germanium, substitutional Al atom adjacent to a substitutional N atom, at the measured lattice, charge -1, spin 1/2, about Cs symmetry, nucleus: Al with 1 N at 1.90 Å and 3 Ge at 2.49 to 2.54 Å, part of the defect, 3.61 Å from the atom with the most spin by DD-PBE0 on HSE06 geometries (remark: this charge is never the stable one; the isotropic part lacks core polarization) => ²⁷Al isotropic hyperfine coupling constant -3.48 MHz, axial part b of the aluminum-27 hyperfine interaction (A∥ = A_iso + 2b) 0.79 MHz
aqueous conversion of [Ce(CH4N2O)(H2O)7]³⁺ (dodecahedral, doublet, ligand bound by 1 carbonyl O) to [Ce(CH4N2O)(H2O)6]³⁺ (capped trigonal prismatic, doublet, ligand bound by 1 carbonyl O), balanced by liquid water; ligand, in any protonation state: urea by r2SCAN-D4/SMD//B3LYP-D4 with no outer waters (remark: not checked against measurements; Ce's f orbital was held fixed, which can move it by several kJ/mol) => standard-state Gibbs free energy change (25 °C) 12.9 kJ mol⁻¹
beta-gallium oxide (space group C2/m), H at an interstitial site adjacent to a native O interstitial, net magnetization 1 μB (q = 0), 0 μB (q = -1), metastable geometry for q = -1 by r2SCAN + one-dimensional multiphonon theory with HSE06 coupling (remark: one charge is never the lowest (negative U); the carrier changes its orbital on the way; the host also self-traps holes; from an extrapolated curve; other routes probably dominate; near or past the s-wave limit, so it only shows fast capture; such values missed their lab check badly, and real capture can be far faster) => direct nonradiative multiphonon hole capture cross section at room temperature, initial charge state -1 3.1e-14 cm²
amorphous In-Ga-Zn-O (In:Ga:Zn = 1:2:1), O atom (neighbours Ga at 1.91 Å (which has 3 O), In at 2.09 Å (6 O), In at 2.10 Å (6 O); 3.18 Å from the defect) at an O vacancy (charge 0; the missing O was bonded to 1 In and 2 Ga; nearest metals Ga at 1.5 Å, Ga at 1.8 Å, In at 2.9 Å, In at 2.9 Å and Zn at 3.2 Å) by LAK on r2SCAN geometries (remark: such values missed their lab check; a learned potential made the glass) => ¹⁷O NMR quadrupolar coupling parameter C_Q 3.20 MHz, quadrupolar asymmetry parameter ηQ 0.12